According to PET-OMAD-S (machine-learned potential), tetragonal Ti4Pd4Cu4Ga2AlIn (space group I-42m) has a bulk elastic modulus of 144 GPa.
At the DFT-PBEsol level, CaNiGa6 (space group P4/mmm) shows a bulk elastic modulus of 78 GPa.
According to DFT-r2SCAN, orthorhombic SrLi2Pd (space group Cmcm) has a bulk elastic modulus of 28 GPa.
According to DFT-PBEsol, KNi2Te2 (space group I4/mmm) has a bulk elastic modulus of 38 GPa.
According to DFT-r2SCAN, rhombohedral Ti2Au2C (space group R-3m) has a bulk elastic modulus of 156 GPa.
At the DFT-PBEsol level, hexagonal Nb4InSnC2 (space group P-6m2) shows a bulk elastic modulus of 172 GPa.
At the DFT-PBEsol level, SrNiSn2Ge (space group I4mm) shows a bulk elastic modulus of 71 GPa.
At the HISS level, trigonal LaNiO6I (space group P312) shows a bulk elastic modulus of 142 GPa.
At the DFT-HSE06 level, hexagonal LaZnGe (space group P63/mmc) (on the lattice of CaZnGe) shows a bulk elastic modulus of 90 GPa.
At the PET-OMat-S (machine-learned potential) level, PuAu5 (space group P6/mmm) shows a bulk elastic modulus of 105 GPa.
According to PET-OMat-S (machine-learned potential), monoclinic Sr2Hg2InGa5 (space group C2) has a bulk elastic modulus of 39 GPa.
At the rVV10 level, monoclinic C5H4F2OS2 (space group C2/c) shows a bulk elastic modulus of 10 GPa.
At the PET-MAD-S 1.6+D3(BJ) (machine-learned potential) level, Zr2TiS4Se2 (space group P3m1) shows a bulk elastic modulus of 34 GPa.
According to DFT-r2SCAN, hexagonal La3Ag3Si2Ge (space group P-62m) (on the lattice of Gd3Ag3Si2Ge) has a bulk elastic modulus of 118 GPa.
According to PET-OMAD-S (machine-learned potential), Pd3Cu2 (space group R-3m) has a bulk elastic modulus of 177 GPa.
At the PET-OMat-S+D3(BJ) (machine-learned potential) level, hexagonal ordered InTe0.5Se0.5 (space group P-6m2) shows a bulk elastic modulus of 26 GPa.
According to PET-OMat-S (machine-learned potential), tetragonal PbZnSe2 (space group P4/mmm) has a bulk elastic modulus of 50 GPa.
At the DFT-PBEsol level, rhombohedral Sr2AuO2I (space group R-3m) (on the lattice of Ba2AuO2I) shows a bulk elastic modulus of 23 GPa.
According to PET-OMat-S (machine-learned potential), Ti3Ir3Ge2Si (space group P-62m) has a bulk elastic modulus of 195 GPa.
At the DFT-r2SCAN level, tetragonal Pt2B (space group P4/mmm) shows a bulk elastic modulus of 273 GPa.
According to B3PW91, B1 SrO (remark: doubtful) has a bulk elastic modulus of 92 GPa. When it is measured, the bulk modulus is 87.3 GPa (298 K, adiabatic).
According to SevenNet-0 (machine-learned potential), rhombohedral Sc4Ru (space group R-3m) has a bulk elastic modulus of 69 GPa.
At the MACE-MPA-0 (machine-learned potential) level, monoclinic Li2GeSe3 (space group Cm) shows a bulk elastic modulus of 20 GPa.
According to rVV10, monoclinic C8H4I2O2 (space group C2/c) has a bulk elastic modulus of 15 GPa.